Formula	Symmetry	Case	Theory	Remark	Result
LaIrSn	#157	As-for-Sn substitution (AsSn), 1 out of 9	HSE	-	density of states within about 0.4 eV of the Fermi level 0.430 states/eV per atom
Ca4HfNb3N8	#166	-	v2-sregTM	-	density of states within about 0.4 eV of the Fermi level 0.305 states/eV per atom
ordered PtTe0.5Se1.5	#26	-	r²SCAN	-	density of states within about 0.4 eV of the Fermi level 0.325 states/eV per atom
ScAg3Al2	#194	Ta-for-Sc substitution (TaSc), 1 out of 6	r²SCAN	-	density of states within about 0.4 eV of the Fermi level 0.417 states/eV per atom
MnAl	#221	Li-for-Mn substitution (LiMn), 1 out of 16	LDA	-	density of states within about 0.4 eV of the Fermi level 0.974 states/eV per atom; spin polarisation near the Fermi level -69.06 %; net spin moment of the cell 26.87 μB; largest spin moment on one atom 2.180 μB
MgTiCu4	#123	-	PBEsol+SOC	-	density of states within about 0.4 eV of the Fermi level 0.576 states/eV per atom; largest spin moment on one atom 0.298 μB; largest orbital moment on one atom, in size 0.003 μB
Ta5B2Ge	Fmmm	Hf substituting for Ta (4-fold site), 1 in 20	GGA-PBEsol	-	density of states within about 0.4 eV of the Fermi level 0.389 states/eV per atom
CoPt4Cu3	P1	-	r²SCAN	-	density of states within about 0.4 eV of the Fermi level 0.711 states/eV per atom; spin polarisation near the Fermi level -23.65 %; largest spin moment on one atom 2.148 μB
MgScPt4Si2	#38	neutral Mg on the Si site (MgSi) (9-fold site), 24 atoms per supercell	r²SCAN	-	density of states within about 0.4 eV of the Fermi level 0.312 states/eV per atom
Mg2Ti4CN	#164	P-for-C substitution (PC), 1 out of 4	OFR2	-	density of states within about 0.4 eV of the Fermi level 0.677 states/eV per atom
Y3N2	#166	neutral interstitial N (N_i), 35 atoms per supercell	r²SCAN	-	density of states within about 0.4 eV of the Fermi level 0.493 states/eV per atom
Sn2GeSi	P-6m2	Sb substituting for Si, 1 in 8	WC	doubtful	density of states within about 0.4 eV of the Fermi level 0.186 states/eV per atom
Sc3ZrGa12	#123	Nb-for-Sc substitution (NbSc) (site 2 of 2), 1 out of 6	GGA-PBEsol	-	density of states within about 0.4 eV of the Fermi level 0.383 states/eV per atom
ordered Cd0.25Hg0.75S	#221	-	HSE	-	density of states within about 0.4 eV of the Fermi level 0.227 states/eV per atom
MgRh2Zn3Si2	#156	Bi-for-Si substitution (BiSi) (site 1 of 2), 1 out of 8	LDA	-	density of states within about 0.4 eV of the Fermi level 0.206 states/eV per atom
Sc2PtPd	P4/mmm	-	MS0	-	density of states within about 0.4 eV of the Fermi level 0.560 states/eV per atom
Zr5Cu3	#123	-	r²SCAN	-	density of states within about 0.4 eV of the Fermi level 0.816 states/eV per atom
Ti4SiC2Sb	#187	neutral C monovacancy (VC), 32 atoms per supercell	HSE	-	density of states within about 0.4 eV of the Fermi level 0.441 states/eV per atom
LaPdGeP	P4/nmm	neutral P vacancy, 32-atom cell	r²SCAN+rVV10	-	density of states within about 0.4 eV of the Fermi level 0.478 states/eV per atom
SrAuAs	#187	-	r²SCAN	-	density of states within about 0.4 eV of the Fermi level 0.115 states/eV per atom
Sc5Co2Au	#69	Cu-for-Au substitution (CuAu), 1 out of 4	r²SCAN	-	density of states within about 0.4 eV of the Fermi level 0.971 states/eV per atom
La2Y4Sn3O2	I4/mmm	-	HISS	-	density of states within about 0.4 eV of the Fermi level 0.448 states/eV per atom
Ag9PdCu6	#12	far configuration	SG4	doubtful	density of states within about 0.4 eV of the Fermi level 0.272 states/eV per atom
Sc8As3PTe3	R-3m	neutral As-on-Te antisite, 30-atom cell	r²SCAN	-	density of states within about 0.4 eV of the Fermi level 0.525 states/eV per atom
Ti3TeSe2	C2/m	-	rev-vdW-DF2	doubtful: it relaxed to a cell whose proportions differ from the given one's by over 8%	density of states within about 0.4 eV of the Fermi level 0.744 states/eV per atom; energy of mixing from TiTe and TiSe in the P4/nmm structure 9.878 meV/atom
Li2Ni13Au5	#12	dopant pair: middle	HSE12s	doubtful: the run may have ended in a false, metastable or unconverged electronic or spin state	density of states within about 0.4 eV of the Fermi level 0.226 states/eV per atom; spin polarisation near the Fermi level -8.04 %; net spin moment of the cell 12.85 μB; largest spin moment on one atom 1.026 μB
YZrZn4	#216	neutral Y monovacancy (VY), 24 atoms per supercell	GGA-PBEsol	-	density of states within about 0.4 eV of the Fermi level 0.784 states/eV per atom
Sc6SnSe5	#12	In-for-Sc substitution (InSc) (site 1 of 2), 1 out of 24	GGA-PBEsol	-	density of states within about 0.4 eV of the Fermi level 0.492 states/eV per atom
IrPt2S6	#12	neutral Pt monovacancy (VPt), 27 atoms per supercell	v2-sregTM	-	density of states within about 0.4 eV of the Fermi level 0.408 states/eV per atom
CaY6Se8	#225	neutral B interstitial (B_i), 60 atoms per supercell	HISS	doubtful	density of states within about 0.4 eV of the Fermi level 0.284 states/eV per atom
ZrNi2Si2	#139	Hf-for-Zr substitution (HfZr), 1 out of 5	HSE	-	density of states within about 0.4 eV of the Fermi level 0.386 states/eV per atom
AlB2-type HfB2	#191	Re-for-Hf substitution (ReHf), 1 out of 8	TM	-	density of states within about 0.4 eV of the Fermi level 0.185 states/eV per atom